{"formula": "ZnAl2Se4", "sg": "Fd-3m", "xc": "r2SCAN", "v_L (polycrystal) [km s⁻¹]": 5.140, "polycrystalline transverse sound velocity [km s⁻¹]": 2.842, "θ_D from elastic constants [K]": 340.6}
{"formula": "monoclinic Sc₅SnTe₅", "sg": "No. 12", "case": "(010) surface, t_film = 8.7 Å", "xc": "WC", "E_vac − E_F [eV]": 3.8}